DFT results

Crystal & System & Method & Remark & Result \\
\hline
wurtzite AlN(0001) film sandwiched between Ni-terminated NiSi$_2$(001) electrodes under short-circuit conditions & 8 cation planes thick, fluorite-type NiSi2 strained to fit the film, abrupt single-domain model, polarized from bottom to top, with one N vacancy in the outermost layer at the bottom interface, one per 75 Å², neutral cell & PBEsol with a finer k-mesh on r2SCAN+rVV10 geometries & not checked against measurements; an electrode reconstructed & vacancy formation energy E$_f$ (N$_2$ reference at 0 K, no correction) 2.75 eV \\
ferroelectric orthorhombic (Pca2_1) Hf$_{0.5}$Zr$_{0.5}$O$_2$(111) sandwiched between short-circuited Ir(111) electrodes & 6 cation planes thick, ordered alloy, fcc Ir strained to fit the film, abrupt single-domain model, polarization counted from cubic fluorite, polarized from bottom to top, with one O vacancy just under cation plane 6 from the bottom (by its place in the cubic fluorite), on a site that is fourfold in the bulk, one per 45 Å², neutral cell & RPBE on r2SCAN+rVV10 geometries & not checked against measurements & vacancy formation energy E$_f$ (O$_2$ reference at 0 K, no correction) 3.94 eV \\